DFT results

1. BiTaO₄ (bismuth tantalum oxide) (Pnna, No. 52): r²SCAN+SOC spin-orbit-induced spin splitting in the valence band 0.00 meV, coefficient α of the SOC-induced valence-band spin splitting 0.00 eV Å, conduction-band spin splitting 0.00 meV, conduction-band spin-splitting constant α 0.00 eV Å